Relaxed structures from a DFT study of Ge on B's site at the As core of the 30° Shockley partial in BAs (F-43m)

They can include metastable forms and reference structures, such as a clean host or a free molecule. Learned potentials proposed many of the starting structures, and made any amorphous part.

The defect in the dipole's cell (As288B287Ge, charge +1), relaxed in r2SCAN:
576
Lattice="18.0959 -16.6167 0.8433 17.1672 16.6167 -0.6945 0 0 13.5337" pbc="T T T"
As 10.553 7.954 -0.267
B 12.528 8.637 -0.169
B 24.222 8.583 -0.208
B 14.585 3.114 -0.058
As 14.529 5.184 -0.114
As 20.386 5.163 -0.092
B 22.322 5.849 -0.136
B 16.484 5.868 -0.092
As 16.461 7.938 -0.104
As 22.285 7.898 -0.145
B 18.416 8.624 -0.099
As 12.543 10.72 -0.147
As 18.412 10.696 -0.075
B 14.519 11.398 -0.085
B 20.362 11.386 -0.094
As 18.506 2.408 -0.02
B 20.439 3.1 -0.046
As 14.569 13.473 -0.017
As 20.393 13.457 -0.04
B 16.544 14.168 0.008
As 16.665 -0.352 0.087
As 10.923 -0.345 0.149
B 18.593 0.339 0.067
B 12.815 0.355 0.075
B 22.657 -2.408 0.223
B 10.985 -2.418 0.252
As 24.711 -5.852 0.379
Ge 9.053 -5.344 0.388
As 9.061 -3.064 0.397
As 26.688 -3.018 0.421
As 6.849 -6.014 0.516
B 26.683 -5.13 0.471
B 5.167 -2.464 0.609
As 5.22 -0.361 0.743
B 28.708 -2.376 0.774
B 3.337 0.357 0.829
As 34.772 -0.355 0.972
B 32.857 0.351 1.018
As 3.542 2.441 1.008
B 5.545 3.124 1.084
As 28.855 -0.298 1.155
As 5.592 5.2 1.157
B 29.116 3.177 1.295
As 29.144 5.224 1.324
B 7.579 5.861 1.319
B 25.251 5.903 1.445
B 9.566 8.664 1.39
As 9.649 2.381 1.498
As 27.182 2.518 1.487
As 11.565 5.178 1.495
As 23.318 5.185 1.543
As 13.515 7.947 1.54
As 25.233 7.951 1.461
As 21.433 2.417 1.646
B 11.611 3.1 1.563
B 23.36 3.121 1.584
As 17.466 5.173 1.611
B 13.53 5.87 1.558
B 19.413 5.86 1.601
As 19.385 7.927 1.591
B 15.48 8.631 1.584
B 21.331 8.613 1.564
As 15.488 10.706 1.609
As 21.295 10.68 1.598
B 17.45 11.394 1.628
B 21.533 0.347 1.729
As 15.576 2.415 1.661
B 17.52 3.103 1.66
As 17.493 13.468 1.689
B 19.451 14.165 1.68
B 17.75 -13.474 1.845
As 8.078 -0.513 1.77
As 13.753 -0.355 1.803
As 19.602 -0.35 1.761
As 25.398 -0.297 1.753
B 9.907 0.331 1.811
B 15.683 0.344 1.77
As 15.793 -14.175 1.855
As 17.799 -11.402 1.907
B 19.761 -10.711 1.924
As 19.782 -8.636 1.949
B 15.872 -7.946 1.946
As 15.862 -5.878 1.934
B 17.805 -5.184 1.921
As 17.757 -3.113 1.873
B 13.848 -2.429 1.887
B 19.7 -2.42 1.87
B 13.918 -10.704 1.958
As 13.928 -8.642 1.978
B 21.745 -7.947 1.991
As 21.74 -5.87 1.973
B 12.002 -5.205 2.014
B 23.702 -5.172 2.035
As 11.923 -3.135 1.957
As 23.668 -3.093 1.965
B 25.621 -2.359 2.022
As 25.695 -8.657 2.139
B 10.039 -8.036 2.106
B 8.051 -2.517 2.109
As 27.677 -5.853 2.207
B 27.168 0.566 2.173
As 10.133 -6.009 2.29
B 6.059 -5.246 2.259
As 6.117 -3.19 2.253
B 29.663 -5.193 2.376
B 6.33 0.343 2.42
As 29.705 -3.114 2.45
B 31.709 -2.442 2.527
As 2.38 -0.358 2.505
B 0.463 0.351 2.551
As 31.905 -0.357 2.696
B 30.028 0.345 2.776
As 6.547 2.405 2.771
As 30.083 2.447 2.928
B 28.176 5.893 3.046
B 8.575 3.038 3.094
B 26.207 3.279 3.14
As 8.577 5.146 3.057
As 26.208 5.281 3.136
As 10.553 7.955 3.117
B 10.554 5.858 3.151
B 22.341 5.868 3.247
As 22.314 7.93 3.24
B 12.527 8.639 3.217
B 24.26 8.62 3.179
As 12.54 10.724 3.24
As 12.62 2.407 3.305
As 24.325 2.452 3.28
B 14.574 3.105 3.328
B 20.451 3.105 3.336
As 14.523 5.177 3.27
As 20.4 5.173 3.291
B 16.479 5.864 3.293
As 16.459 7.936 3.28
B 18.413 8.624 3.286
As 18.409 10.696 3.313
B 14.516 11.4 3.304
B 20.356 11.387 3.302
As 20.407 13.461 3.343
B 18.617 0.343 3.446
B 24.362 0.364 3.392
As 18.516 2.413 3.363
As 14.562 13.475 3.374
B 16.536 14.168 3.398
As 18.701 -14.175 3.526
As 16.685 -0.349 3.467
As 22.477 -0.339 3.459
B 12.744 0.337 3.481
B 14.85 -13.468 3.575
B 20.676 -13.474 3.551
As 14.884 -11.4 3.629
As 20.733 -11.401 3.617
B 16.833 -10.708 3.609
As 16.848 -8.638 3.633
B 18.8 -7.946 3.637
As 18.79 -5.875 3.624
B 14.899 -5.188 3.635
B 20.743 -5.184 3.645
As 14.837 -3.119 3.582
As 20.697 -3.113 3.588
B 10.93 -2.452 3.646
B 16.77 -2.42 3.553
B 22.643 -2.408 3.61
As 10.811 -0.385 3.557
B 22.708 -10.718 3.68
As 22.733 -8.636 3.7
B 12.955 -7.958 3.684
As 12.974 -5.892 3.692
As 11.022 -8.692 3.768
B 24.707 -7.949 3.796
As 24.714 -5.853 3.761
B 9.019 -5.231 3.848
As 9.017 -3.161 3.798
As 26.702 -3.032 3.798
As 7.079 -5.94 3.895
B 26.689 -5.137 3.851
B 5.198 -2.471 3.994
B 27.23 0.56 3.999
B 28.736 -2.394 4.136
As 5.333 -0.383 4.105
B 3.407 0.347 4.185
As 34.748 -0.355 4.382
As 28.988 -0.322 4.416
B 32.827 0.35 4.432
As 3.556 2.433 4.384
B 5.553 3.115 4.459
As 5.597 5.195 4.536
B 29.138 3.18 4.649
As 27.215 2.508 4.719
As 29.153 5.219 4.703
B 7.582 5.859 4.701
B 9.565 8.665 4.775
As 9.62 2.361 4.887
B 11.595 3.086 4.948
As 11.557 5.168 4.88
As 23.317 5.191 4.935
B 13.525 5.863 4.942
B 25.249 5.909 4.858
As 13.513 7.942 4.923
As 25.238 7.955 4.858
B 21.336 8.617 4.943
As 25.525 -0.283 5.013
As 15.579 2.414 5.041
As 21.43 2.419 5.039
B 17.522 3.105 5.041
B 23.354 3.126 4.975
As 17.469 5.174 4.992
B 19.415 5.862 4.982
As 19.39 7.929 4.972
B 15.479 8.627 4.967
As 15.488 10.702 4.993
As 21.328 10.678 4.965
B 17.449 11.392 5.013
B 15.691 0.343 5.139
B 21.515 0.348 5.138
As 17.498 13.466 5.069
B 19.458 14.164 5.059
As 15.786 -14.176 5.246
B 17.746 -13.474 5.235
As 13.768 -0.357 5.167
As 19.591 -0.349 5.164
B 9.796 0.306 5.247
As 17.798 -11.402 5.292
B 13.922 -10.702 5.339
B 19.76 -10.709 5.309
As 19.783 -8.634 5.333
B 15.875 -7.945 5.331
As 15.87 -5.878 5.324
B 17.81 -5.183 5.31
As 11.923 -3.142 5.327
As 17.757 -3.113 5.259
As 23.682 -3.081 5.343
B 13.848 -2.43 5.263
B 19.698 -2.42 5.257
As 13.932 -8.641 5.363
B 21.747 -7.944 5.376
As 21.745 -5.865 5.356
B 11.956 -5.209 5.372
B 23.709 -5.165 5.416
B 25.646 -2.346 5.385
As 25.695 -8.658 5.522
B 10.024 -7.991 5.455
As 10.023 -5.938 5.479
As 27.673 -5.851 5.594
B 6.103 -5.258 5.608
B 8.039 -2.558 5.552
As 6.111 -3.208 5.652
B 29.656 -5.187 5.766
As 29.692 -3.103 5.846
B 31.69 -2.435 5.918
As 8.032 -0.552 5.912
As 2.41 -0.359 5.865
B 6.229 0.34 5.854
B 0.494 0.351 5.917
As 31.807 -0.345 6.11
B 29.858 0.375 6.198
As 6.527 2.403 6.163
As 30.036 2.453 6.318
As 8.572 5.145 6.442
B 28.177 5.898 6.417
B 8.565 3.039 6.48
B 26.269 3.111 6.511
As 26.243 5.193 6.509
B 10.551 5.856 6.534
As 10.552 7.953 6.5
B 22.335 5.872 6.63
As 22.314 7.933 6.621
B 12.526 8.637 6.598
B 24.254 8.635 6.557
As 12.541 10.72 6.619
B 24.513 0.378 6.739
As 12.629 2.406 6.683
As 18.509 2.413 6.747
As 24.348 2.437 6.654
B 14.579 3.107 6.709
B 20.444 3.108 6.721
As 14.526 5.179 6.653
As 20.396 5.175 6.675
B 16.482 5.865 6.675
As 16.461 7.937 6.663
B 18.416 8.624 6.668
As 18.417 10.695 6.691
B 14.516 11.398 6.682
B 20.37 11.384 6.673
As 20.397 13.455 6.727
As 22.56 -0.338 6.819
B 12.801 0.336 6.842
B 18.595 0.342 6.833
As 14.568 13.472 6.75
B 16.543 14.168 6.775
As 18.711 -14.175 6.905
B 20.684 -13.476 6.929
B 16.762 -2.422 6.936
As 10.907 -0.382 6.917
As 16.666 -0.351 6.854
B 14.828 -13.476 6.962
As 14.878 -11.405 7.013
As 20.737 -11.403 6.997
B 16.83 -10.711 6.994
As 16.849 -8.64 7.016
B 18.802 -7.946 7.02
As 18.798 -5.873 7.007
B 14.876 -5.188 7.009
B 20.75 -5.181 7.028
As 14.828 -3.119 6.963
As 20.705 -3.107 6.969
B 10.941 -2.467 7.021
B 22.658 -2.407 6.99
B 22.712 -10.722 7.061
As 11.005 -8.662 7.127
As 22.734 -8.638 7.083
B 12.946 -7.957 7.063
As 12.938 -5.892 7.053
As 24.711 -5.852 7.146
B 24.707 -7.949 7.179
B 9.046 -5.3 7.167
B 26.683 -5.13 7.238
As 9.054 -3.279 7.163
As 26.688 -3.018 7.188
As 7.084 -5.939 7.268
B 5.171 -2.471 7.377
B 28.708 -2.377 7.541
As 5.223 -0.368 7.51
B 3.34 0.355 7.596
As 34.772 -0.355 7.739
B 32.856 0.351 7.785
As 3.545 2.438 7.775
As 28.855 -0.299 7.923
B 5.55 3.116 7.85
As 5.594 5.195 7.924
B 29.118 3.171 8.058
As 29.147 5.215 8.082
B 7.58 5.86 8.086
B 25.251 5.906 8.21
As 25.239 7.953 8.215
B 9.566 8.664 8.156
As 9.648 2.371 8.263
As 27.182 2.516 8.253
B 11.608 3.095 8.329
B 23.36 3.124 8.35
As 11.563 5.174 8.261
As 23.32 5.189 8.308
B 13.528 5.868 8.324
As 13.514 7.946 8.306
B 15.479 8.63 8.349
B 21.337 8.619 8.324
As 21.332 10.681 8.342
As 15.576 2.414 8.427
As 21.435 2.419 8.412
B 17.52 3.104 8.426
As 17.468 5.174 8.377
B 19.415 5.863 8.366
As 19.391 7.93 8.354
As 15.486 10.705 8.373
B 17.446 11.393 8.389
B 19.451 14.165 8.444
As 8.092 -0.557 8.514
As 19.603 -0.349 8.527
As 25.398 -0.297 8.519
B 15.681 0.344 8.536
B 21.534 0.348 8.495
As 17.493 13.467 8.454
As 15.793 -14.176 8.622
B 17.75 -13.474 8.612
As 17.758 -3.113 8.638
B 19.701 -2.419 8.636
As 13.751 -0.358 8.568
B 9.904 0.319 8.573
As 17.8 -11.403 8.674
B 13.919 -10.706 8.723
B 19.761 -10.711 8.691
As 13.93 -8.643 8.738
As 19.782 -8.636 8.716
B 15.874 -7.946 8.71
As 15.87 -5.878 8.693
As 21.741 -5.869 8.741
B 11.955 -5.208 8.75
B 17.81 -5.183 8.686
As 11.92 -3.14 8.711
As 23.668 -3.093 8.732
B 13.844 -2.429 8.651
B 10.025 -7.99 8.839
B 21.745 -7.947 8.759
As 10.022 -5.937 8.819
B 23.702 -5.172 8.803
B 8.066 -2.565 8.842
B 25.621 -2.359 8.788
As 25.694 -8.657 8.905
B 27.168 0.565 8.94
As 27.677 -5.853 8.974
B 6.11 -5.252 8.982
As 6.125 -3.199 9.018
B 29.662 -5.193 9.143
As 29.705 -3.114 9.217
B 6.344 0.322 9.178
B 31.708 -2.441 9.293
As 2.379 -0.358 9.269
B 0.462 0.351 9.318
As 31.904 -0.357 9.463
B 30.028 0.345 9.543
As 6.554 2.392 9.536
As 30.083 2.447 9.695
As 8.578 5.145 9.822
B 28.177 5.892 9.79
B 8.577 3.036 9.857
B 26.208 3.279 9.906
As 26.208 5.281 9.896
B 10.554 5.858 9.916
As 10.553 7.955 9.883
B 24.261 8.621 9.934
As 24.325 2.452 10.045
As 14.523 5.177 10.036
B 22.341 5.869 10.011
As 16.459 7.936 10.045
As 22.314 7.931 10.001
B 12.527 8.639 9.983
B 18.413 8.624 10.048
As 12.54 10.724 10.006
B 20.355 11.387 10.04
As 12.621 2.407 10.07
As 18.516 2.413 10.128
B 14.574 3.105 10.094
B 20.451 3.105 10.102
As 20.4 5.173 10.056
B 16.479 5.864 10.058
As 18.409 10.696 10.067
B 14.516 11.4 10.07
As 14.562 13.475 10.141
As 20.407 13.46 10.105
As 16.685 -0.349 10.232
As 22.477 -0.339 10.225
B 12.745 0.338 10.246
B 18.617 0.343 10.212
B 24.362 0.364 10.158
B 16.536 14.168 10.164
As 18.701 -14.176 10.292
B 14.849 -13.468 10.341
B 20.676 -13.475 10.317
As 14.837 -3.119 10.342
B 16.77 -2.42 10.318
As 10.813 -0.384 10.318
As 14.884 -11.4 10.395
As 20.733 -11.402 10.383
B 16.833 -10.708 10.376
B 22.709 -10.719 10.445
As 16.848 -8.638 10.399
B 12.957 -7.959 10.441
B 18.8 -7.946 10.403
As 12.974 -5.893 10.411
As 18.79 -5.874 10.39
B 14.898 -5.187 10.381
B 20.742 -5.184 10.412
As 20.697 -3.113 10.355
B 10.931 -2.45 10.403
B 22.643 -2.408 10.377
As 11.023 -8.693 10.485
As 22.733 -8.636 10.466
As 24.714 -5.853 10.529
B 9.022 -5.234 10.498
As 9.02 -3.162 10.546
B 24.707 -7.949 10.563
As 7.083 -5.941 10.645
B 26.689 -5.137 10.618
As 26.702 -3.032 10.565
B 5.198 -2.474 10.755
B 27.23 0.561 10.765
B 28.735 -2.393 10.903
As 5.333 -0.384 10.865
B 3.407 0.347 10.948
As 34.748 -0.355 11.148
As 3.556 2.433 11.149
As 28.987 -0.322 11.183
B 32.827 0.35 11.199
B 5.554 3.114 11.22
As 5.597 5.195 11.3
B 29.136 3.185 11.414
As 27.214 2.509 11.485
As 29.15 5.228 11.462
B 7.582 5.859 11.466
B 9.565 8.665 11.541
As 11.559 5.172 11.645
B 25.249 5.906 11.623
As 25.234 7.954 11.613
As 9.624 2.371 11.652
B 11.599 3.092 11.714
B 23.354 3.123 11.74
As 23.315 5.187 11.699
B 13.527 5.866 11.708
B 19.413 5.859 11.747
As 13.514 7.944 11.689
As 19.385 7.927 11.735
B 15.48 8.628 11.733
B 21.33 8.612 11.704
As 21.293 10.679 11.71
As 25.525 -0.282 11.779
As 15.58 2.415 11.807
As 21.429 2.418 11.805
B 17.522 3.104 11.807
As 17.467 5.173 11.758
As 15.49 10.703 11.757
B 17.452 11.392 11.774
As 17.498 13.466 11.834
B 19.457 14.164 11.823
As 13.77 -0.353 11.931
As 19.59 -0.35 11.93
B 15.693 0.344 11.905
B 21.514 0.347 11.904
As 15.785 -14.175 12.013
B 17.745 -13.473 12.001
As 10.143 -6.016 12.002
As 17.755 -3.114 12.025
B 13.852 -2.427 12.028
B 19.697 -2.421 12.024
B 9.801 0.32 12.006
As 17.797 -11.402 12.059
B 13.921 -10.7 12.104
B 19.759 -10.709 12.076
As 13.93 -8.64 12.124
As 19.782 -8.634 12.1
B 15.873 -7.945 12.095
B 21.746 -7.944 12.142
As 15.861 -5.878 12.084
As 21.744 -5.865 12.123
B 12.013 -5.205 12.104
B 17.803 -5.183 12.074
As 11.927 -3.134 12.081
As 23.681 -3.081 12.11
B 10.043 -8.041 12.186
B 23.709 -5.165 12.183
B 25.646 -2.346 12.152
As 25.695 -8.658 12.288
B 6.058 -5.253 12.34
B 8.024 -2.51 12.283
As 27.674 -5.851 12.361
As 6.107 -3.2 12.42
B 29.657 -5.187 12.533
As 29.693 -3.103 12.613
As 2.411 -0.359 12.63
B 6.215 0.36 12.617
B 31.69 -2.434 12.685
As 8.02 -0.508 12.657
B 0.494 0.351 12.683
As 31.807 -0.344 12.877
As 6.521 2.416 12.931
B 29.857 0.379 12.965
As 30.034 2.459 13.085
B 8.566 3.043 13.246
As 8.573 5.148 13.209
B 28.176 5.9 13.184
B 26.269 3.111 13.278
As 26.242 5.194 13.276
B 10.553 5.857 13.301
As 12.638 2.42 13.45
As 24.348 2.437 13.421
B 24.513 0.377 13.506
As 22.559 -0.339 13.586
As 18.711 -14.175 13.671
B 14.827 -13.474 13.729
B 20.684 -13.476 13.694
As 14.827 -3.12 13.73
As 20.704 -3.107 13.736
B 16.762 -2.423 13.703
As 14.875 -11.403 13.78
As 20.736 -11.402 13.763
B 16.828 -10.71 13.76
B 22.711 -10.721 13.826
As 16.846 -8.638 13.783
As 22.734 -8.637 13.848
B 12.951 -7.96 13.83
B 18.8 -7.945 13.787
As 12.939 -5.898 13.82
As 18.792 -5.873 13.773
B 14.875 -5.189 13.776
B 20.746 -5.181 13.794
As 11.01 -8.66 13.894
B 24.707 -7.949 13.945
